Calculated properties

Formula  Space group  Case  Functional  Result
ordered Sn0.75Ge0.25S0.5Se1.5  P3m1  -  rVV10  lowest Γ-point phonon frequency excluding acoustic modes (imaginary reported as negative) 15.87 cm⁻¹
SnMgP2O8  C2/m  -1% equibiaxial strain in (100)  r²SCAN  lowest Γ-point phonon frequency excluding acoustic modes (imaginary reported as negative) 160.9 cm⁻¹; average electronic part of the relative permittivity 2.892; mean long-wavelength refractive index 1.701
NiGaLa2O6  R-3  -  r²SCAN  lowest Γ-point phonon frequency excluding acoustic modes (imaginary reported as negative) -182.3 cm⁻¹
Mo2ZrO8  Pmn21  under uniaxial strain of +2% in the [001] direction, other dimensions fixed  PBEsol  lowest Γ-point phonon frequency excluding acoustic modes (imaginary reported as negative) 34.95 cm⁻¹; average electronic part of the relative permittivity 3.698; mean long-wavelength refractive index 1.923
GaAl2In3Sb6  C2/m  -  PET-OMat-S (machine-learned potential)  lowest Γ-point phonon frequency excluding acoustic modes (imaginary reported as negative) 27.52 cm⁻¹
YFrS2  P63/mmc  -  PET-MAD-S 1.6+D3(BJ) (machine-learned potential)  lowest Γ-point phonon frequency excluding acoustic modes (imaginary reported as negative) 32.03 cm⁻¹
Al5IrTi  P4/mmm  -  HISS  lowest Γ-point phonon frequency excluding acoustic modes (imaginary reported as negative) 143.6 cm⁻¹
YAg  Cmcm  -  AM05  lowest Γ-point phonon frequency excluding acoustic modes (imaginary reported as negative) 89.57 cm⁻¹
ordered In0.75Ga0.25P0.5As0.5  Amm2  +3.38% [100]/[010] shear strain  r²SCAN  lowest Γ-point phonon frequency excluding acoustic modes (imaginary reported as negative) 47.00 cm⁻¹
LaTaSi  P4/nmm  -  PBEsol  lowest Γ-point phonon frequency excluding acoustic modes (imaginary reported as negative) 86.99 cm⁻¹; 300 K lattice-scattering resistivity in the basal plane 30.86 micro-ohm cm; phonon resistivity ρph parallel to c at T = 300 K 69.16 micro-ohm cm; electron-phonon coupling strength λ 0.285; electronic mean free path at T = 300 K 6.731 nm
CoPS  Pmn21  -  PET-OMat-S (machine-learned potential)  lowest Γ-point phonon frequency excluding acoustic modes (imaginary reported as negative) 191.3 cm⁻¹
ordered Cd0.75Mg0.25S0.5Te0.5  R3m  -  PBEsol  lowest Γ-point phonon frequency excluding acoustic modes (imaginary reported as negative) 24.63 cm⁻¹